At the r2SCAN level, tetragonal Ca$_5$Mg$_4$ in I4/mmm, No. 139 shows a number of interstitial electrons per formula unit of 0.96.
According to r2SCAN+rVV10, tetragonal CMnSr in P4/nmm, No. 129 has a number of interstitial electrons per formula unit of 0.10.